Simulation summary

Compound  Symmetry  System  experiment  Theory  Result
tetragonal TiTa3  P4/mmm  -  -  WC  DOS near E_F (about ±0.2 eV) 1.617 states/eV per atom; mean carrier speed at the Fermi energy 4.135 10⁵ m/s
CdCl2-type MgCl2  -  shear strain of +1.8% between the [1-100] and [11-20] directions  -  optPBE-vdW  wavenumber of the lowest-lying optical phonon at the Brillouin zone centre (negative if imaginary) 151.5 cm-1
trigonal HfSn2O6  P-31m  uniaxial strain ε = -1.2% along [0001]  -  HSE06 hybrid DFT  wavenumber of the lowest-lying optical phonon at the Brillouin zone centre (negative if imaginary) 106.8 cm-1
monoclinic Bi2Se3  P21/m  -4.5% (100) biaxial strain  unstrained Bi2Se3 (tetradymite, R-3m): band gap 0.27 eV (298 K)  SCAN+rVV10  calculated min. direct gap 0.901 eV
rhombohedral BaIr  R-3m  at 8 GPa  -  r2SCAN meta-GGA  volume per atom 25.3 Å3/atom
rhombohedral Ba3MoO6  R-3  -  -  DFT (PBEsol)  volume per atom 17.9 Å3/atom
monoclinic InGa4PAs4  Cm  -  -  HSE06 hybrid DFT  highest Γ-point phonon frequency of the simulation cell 353.7 cm-1
tetragonal Mg6SiAl  P4/mmm  -  -  r2SCAN meta-GGA  density 2.099 g/cm^3; mean nearest-neighbour distance 3.018 Å; lattice parameter a 4.286 Å; lattice parameter c 8.654 Å; average distance from the Si site to its 12 nearest neighbors 3.020 Å